Calculations on AlInTeS5 (P1) with DSH yield a calculated smallest direct gap of 2.922 eV.